Simulation summary

Q: What does GGA-PBEsol give for MnP-type FeAs (Pnma) (-1.5% biaxial strain in the (001) plane)?
A: The maximum first-shell Fe–neighbour separation r_max is 2.465 Å and the out-of-plane strain ε_⊥ for the (001) orientation is 1.272 %.

Q: What does GGA-PBEsol give for FeCoB (Ima2, no. 46) (+0.75% biaxial strain in the (001) plane)?
A: The maximum first-shell Fe–neighbour separation r_max is 2.657 Å and the out-of-plane strain ε_⊥ for the (001) orientation is -0.609 %.

Q: What does GGA-PBE give for CoFe (Amm2)?
A: The maximum first-shell Fe–neighbour separation r_max is 2.483 Å.

Task: estimate the GGA-PBEsol result for MnFe2Co2Ni7 (Amm2, no. 38) (-2.4% biaxial strain in the (001) plane).
Answer: maximum first-shell Fe–neighbour separation r_max 2.507 Å and out-of-plane strain ε_⊥ for the (001) orientation 1.564 %

Task: estimate the GGA-PBE result for Fe6Co2PtNi3 (Pm, no. 6) (-1.2% biaxial strain in the (001) plane).
Answer: maximum first-shell Fe–neighbour separation r_max 2.730 Å and out-of-plane strain ε_⊥ for the (001) orientation 1.683 %

Task: estimate the GGA-PBE result for FePtGe2 (P21, no. 4) (-2.4% biaxial strain in the (001) plane).
Answer: maximum first-shell Fe–neighbour separation r_max 2.591 Å and out-of-plane strain ε_⊥ for the (001) orientation 3.987 %

Q: What does GGA-PBEsol give for Fe2Co2PtNi (Amm2, no. 38) (+2.4% biaxial strain in the (010) plane)?
A: The maximum first-shell Fe–neighbour separation r_max is 2.612 Å and the out-of-plane strain ε_⊥ for the (010) orientation is -2.954 %.

Q: What does GGA-PBEsol give for Fe3Co7 (Amm2, no. 38) (-2% biaxial strain in the (001) plane)?
A: The maximum first-shell Fe–neighbour separation r_max is 2.490 Å and the out-of-plane strain ε_⊥ for the (001) orientation is 1.389 %.

Q: What does GGA-PBE give for FeNiSi2 (P21, no. 4) (-4.5% biaxial strain in the (001) plane)?
A: The maximum first-shell Fe–neighbour separation r_max is 2.891 Å and the out-of-plane strain ε_⊥ for the (001) orientation is 4.525 %.

Q: What does GGA-PBEsol give for MnFePtPd (Pmmm, no. 47) (at 5 GPa)?
A: The maximum first-shell Fe–neighbour separation r_max is 2.690 Å and the volume change is -2.412 %.

Q: What does GGA-PBEsol give for FeCo2Pt (Pmm2, no. 25) (+1.6% uniaxial strain along [010])?
A: The maximum first-shell Fe–neighbour separation r_max is 2.628 Å and the mean strain normal to the load axis is -0.395 %.

Q: What does GGA-PBE give for Fe5Co3 (Cmmm, no. 65) (-1.5% biaxial strain in the (001) plane)?
A: The maximum first-shell Fe–neighbour separation r_max is 2.477 Å and the out-of-plane strain ε_⊥ for the (001) orientation is 1.040 %.

Q: What does GGA-PBEsol give for FeGeSi (Cmmm) (-2% biaxial strain in the (001) plane)?
A: The maximum first-shell Fe–neighbour separation r_max is 2.524 Å and the out-of-plane strain ε_⊥ for the (001) orientation is 1.174 %.

Task: estimate the GGA-PBEsol result for FeCoPtNi (Pmm2) (+0.8% uniaxial strain along [010]).
Answer: maximum first-shell Fe–neighbour separation r_max 2.604 Å and mean strain normal to the load axis -0.311 %

Q: What does GGA-PBEsol give for FePtNi6 (Pmm2, no. 25) (+1.5% biaxial strain in the (001) plane)?
A: The maximum first-shell Fe–neighbour separation r_max is 2.555 Å and the out-of-plane strain ε_⊥ for the (001) orientation is -1.341 %.

Task: estimate the GGA-PBE result for Mo2Fe (Fmmm, no. 69) (+3% uniaxial strain along [001]).
Answer: maximum first-shell Fe–neighbour separation r_max 3.118 Å and mean strain normal to the load axis -0.781 %

Q: What does GGA-PBEsol give for InFeNP (Pmm2, no. 25)?
A: The maximum first-shell Fe–neighbour separation r_max is 1.826 Å.

Q: What does GGA-PBEsol give for triiron carbide (Pnma, no. 62) (-1.5% biaxial strain in the (100) plane)?
A: The maximum first-shell Fe–neighbour separation r_max is 1.977 Å.

Task: estimate the GGA-PBEsol result for FeCoB2 (Pmc21, no. 26) (-2.4% biaxial strain in the (001) plane).
Answer: maximum first-shell Fe–neighbour separation r_max 2.136 Å and out-of-plane strain ε_⊥ for the (001) orientation 2.964 %

Q: What does GGA-PBEsol give for iron monoantimonide (Cmcm, no. 63)?
A: The maximum first-shell Fe–neighbour separation r_max is 2.598 Å.

Q: What does LDA give for marcasite ferrous disulfide (-0.8% uniaxial strain along [001])?
A: The maximum first-shell Fe–neighbour separation r_max is 2.193 Å and the mean strain normal to the load axis is 0.196 %.

Task: estimate the GGA-PBEsol result for FePtNi2 (Pmma, no. 51) (+2.4% uniaxial strain along [100]).
Answer: maximum first-shell Fe–neighbour separation r_max 2.771 Å and mean strain normal to the load axis -0.747 %

Q: What does GGA-PBE give for FePdB2 (Amm2, no. 38) (-1.2% biaxial strain in the (001) plane)?
A: The maximum first-shell Fe–neighbour separation r_max is 2.199 Å and the out-of-plane strain ε_⊥ for the (001) orientation is 1.849 %.

Task: estimate the rVV10 result for FePS3 (C2/m) (+2.25% biaxial strain in the (001) plane).
Answer: maximum first-shell Fe–neighbour separation r_max 2.582 Å and out-of-plane strain ε_⊥ for the (001) orientation -0.907 %

Q: What does LDA give for Mn2FeCo (Pmmm) (+0.5% biaxial strain in the (001) plane)?
A: The maximum first-shell Fe–neighbour separation r_max is 2.778 Å and the out-of-plane strain ε_⊥ for the (001) orientation is -0.379 %.

Q: What does GGA-PBE give for MnFeGa2F10 (C2/m) (-3% biaxial strain in the (001) plane)?
A: The maximum first-shell Fe–neighbour separation r_max is 1.925 Å and the out-of-plane strain ε_⊥ for the (001) orientation is 2.929 %.

Task: estimate the LDA result for Fe2CoNiB2 (Fmm2) (+0.75% biaxial strain in the (001) plane).
Answer: maximum first-shell Fe–neighbour separation r_max 2.641 Å and out-of-plane strain ε_⊥ for the (001) orientation -0.659 %

Q: What does GGA-PBE give for Fe3CoPt4Ni4 (Pmm2, no. 25)?
A: The maximum first-shell Fe–neighbour separation r_max is 2.720 Å.

Task: estimate the GGA-PBEsol result for Fe3Ni2 (Fmmm, no. 69) (+1% biaxial strain in the (001) plane).
Answer: maximum first-shell Fe–neighbour separation r_max 3.074 Å and out-of-plane strain ε_⊥ for the (001) orientation -0.917 %

Q: What does GGA-PBEsol give for MnFeNi2 (Pmm2) (-1.2% uniaxial strain along [100])?
A: The maximum first-shell Fe–neighbour separation r_max is 2.495 Å and the mean strain normal to the load axis is 0.234 %.

Q: What does GGA-PBE give for CsFeS2 (Immm, no. 71) (+1.5% biaxial strain in the (001) plane)?
A: The maximum first-shell Fe–neighbour separation r_max is 2.232 Å and the out-of-plane strain ε_⊥ for the (001) orientation is -1.112 %.

Task: estimate the GGA-PBE result for Fe5CoB6 (Amm2, no. 38) (+2.4% biaxial strain in the (100) plane).
Answer: maximum first-shell Fe–neighbour separation r_max 2.201 Å and out-of-plane strain ε_⊥ for the (100) orientation -2.197 %